Computed values

Within r2SCAN meta-GGA, Pd4AuAl in C2/m, No. 12 is found to have a volume per atom of 15.1 Å^3/atom.

Within r2SCAN meta-GGA, BaLaCuTiO6 in Pmma, No. 51 is found to have a volume per atom of 12.1 Å^3/atom.

V3WAl in P-1 was studied in r2SCAN meta-GGA, where its volume per atom equals 14.2 Å^3/atom.

Y6RhAu5 in Immm was studied in r2SCAN meta-GGA, where its volume per atom equals 22.6 Å^3/atom.

Within r2SCAN meta-GGA, Cs3CuCd2F9 in C2/m, No. 12 is found to have a volume per atom of 16.8 Å^3/atom.

ScCoIr in Imma was studied in r2SCAN meta-GGA, where its volume per atom equals 15.2 Å^3/atom.

Au7Al3 in P63mc was studied in r2SCAN meta-GGA, where its volume per atom equals 17.7 Å^3/atom.

Within r2SCAN+rVV10, C8H7IO3 in P-1, No. 2 is found to have a volume per atom of 11.1 Å^3/atom.

Within r2SCAN meta-GGA, ScMgIrPd in P4mm, No. 99 is found to have a volume per atom of 16.2 Å^3/atom.

Within r2SCAN meta-GGA, Mn2Ni9Te in P4/mmm is found to have a volume per atom of 11.8 Å^3/atom.

TlRhIO6 in P312, No. 149 was studied in r2SCAN meta-GGA, where its volume per atom equals 13.9 Å^3/atom.

Within r2SCAN meta-GGA, NaRhF4 in P21/c, No. 14 is found to have a volume per atom of 12.8 Å^3/atom.